Computed values

Formula	Space group	Case	Functional	Remark	Result
Ga1 In1 O4 Zn1	#10	cobalt substitutional on gallium, with its cations ordered, net spin 4 μB at charge 0 and 3 μB at charge -1	HSE06 + one-dimensional multiphonon theory	other routes probably dominate; such values missed their lab check badly, and real capture can be far faster	direct multiphonon capture cross-section at 150 K (hole capture at charge -1) 3e-18 cm²; direct multiphonon capture cross-section at 450 K (hole capture at charge -1) 2.4e-17 cm²; direct multiphonon capture coefficient at 300 K (hole capture at charge -1) 6.7e-11 cm³/s; activation energy of the capture cross-section near 300 K (hole capture at charge -1) 0.06 eV
diamond cubic Si	Fd-3m	interstitial C next to interstitial O, net spin 1 μB at charge +1 and 0 μB at charge 0	HSE06 + one-dimensional multiphonon theory	other routes probably dominate; such values missed their lab check badly, and real capture can be far faster	direct multiphonon capture cross-section at 150 K (hole capture at charge 0) 4.4e-17 cm²; direct multiphonon capture cross-section at 450 K (hole capture at charge 0) 1.6e-16 cm²; direct multiphonon capture coefficient at 300 K (hole capture at charge 0) 1.3e-09 cm³/s; activation energy of the capture cross-section near 300 K (hole capture at charge 0) 0.04 eV
4H-SiC	-	manganese substitutional on silicon, on the quasi-cubic site of Si, net spin 3 μB at charge 0 and 4 μB at charge -1	HSE06 + one-dimensional multiphonon theory	from an extrapolated curve; other routes probably dominate; such values missed their lab check badly, and real capture can be far faster	direct multiphonon capture cross-section at 150 K (hole capture at charge -1) 5e-19 cm²; direct multiphonon capture cross-section at 450 K (hole capture at charge -1) 5.4e-19 cm²; direct multiphonon capture coefficient at 300 K (hole capture at charge -1) 3.4e-12 cm³/s; activation energy of the capture cross-section near 300 K (hole capture at charge -1) 0.01 eV